PET-OMat-S (machine-learned potential) gives orthorhombic ordered Hf0.5Ti1.5Si [Fmm2] a volume of 16.5 Å³/atom.

r2SCAN gives monoclinic Ni5CoCu4Bi2 [Cm] (remark: doubtful: it relaxed to a cell whose proportions differ from the given one's by over 8%) a net magnetic moment of 0.26 μB/atom.

SevenNet-l3i5 (machine-learned potential) gives orthorhombic YAl2GaN4 [Cmmm] (remark: without LO-TO splitting) a highest zone-center phonon frequency of 770 cm-1.

PET-OMat-S (machine-learned potential) gives Cr4BC [P4/mbm] an elastic constant C44 of 169.2 GPa, a Poisson's ratio (Hill average) of 0.251, a longitudinal speed of sound in a polycrystal of 8.609 km/s, a transverse speed of sound in a polycrystal of 4.965 km/s and an elastic Debye temperature of 785.0 K.

r2SCAN gives CrCl2 [Cmc21] (remark: not the ground state) a net magnetic moment of 1.33 μB/atom.

r²SCAN+rVV10 gives orthorhombic Ti2Co7 [Fmmm] (remark: doubtful) a density of states within about 0.2 eV of the Fermi level of 0.878 states/eV per atom, a spin polarisation near the Fermi level of -46.66 % and a largest spin moment on one atom of 1.819 μB.

rev-vdW-DF2 predicts that Sn2As2Se5 [P-3m1] (+4.5% shear strain between [1-100] and [0001]) has an energy relative to the unstrained cell of 4.562 meV/atom and a shear stress of 1.024 GPa.

PBEsol gives cubic WRu2Zn [Fm-3m] a formation energy of -0.11 eV/atom.

r2SCAN predicts that tetragonal Pd5CuCd4 [P4/mmm] (+1.5% uniaxial strain along [110]) has a theoretical band gap of 0.00 eV.

MN15-L predicts that tetragonal CaCuFeGe2 [I-4m2] (-2.4% biaxial strain in the (001) plane) (remark: not the ground state) has a net magnetic moment of 0.62 μB/atom.

r2SCAN predicts that PbSn2Se3 [Immm] (+2.25% biaxial strain in the (001) plane) has an energy relative to the unstrained cell of 7.918 meV/atom and a mean in-plane stress, positive in tension of 1.974 GPa.

PBEsol predicts that BaMn2Pb2 [I4/mmm] has a density of 8.421 g/cm³, a mean distance to the nearest neighbour of 2.920 Å, a lattice constant a of 4.687 Å, a lattice constant c of 11.88 Å and a mean distance from the Pb site to its 5 nearest neighbours of 2.812 Å.